r²SCAN+rVV10 with HSE06 band edges gives thulium replacing lead in rock-salt lead(II) telluride in Fm3̄m (at the defect's most favorable μ limit) (remark: further charges may be stable) a formation energy with the Fermi level at midgap of -0.11 eV.
r²SCAN+rVV10 with HSE06 band edges gives fluorine replacing sulfur in ordered SrSe₀.₇₅S₀.₂₅ in R3̄m (at the defect's most favorable μ limit) (remark: further charges may be stable) a formation energy with the Fermi level at midgap of -0.14 eV.
r²SCAN with HSE06 band edges gives nitrogen replacing sulfur in AuAsOS in P2₁ (Wyckoff position 2a at (0.22, 0.2, 0.81), chemical potentials most favourable to the defect) (remark: further charges may be stable) a formation energy with the Fermi level at midgap of 2.82 eV.
r²SCAN+rVV10 with HSE06 band edges gives lanthanum replacing barium in Ba₂HfSe₂S₂ in I4/mmm (at the defect's most favorable μ limit) a formation energy with the Fermi level at midgap of -0.79 eV.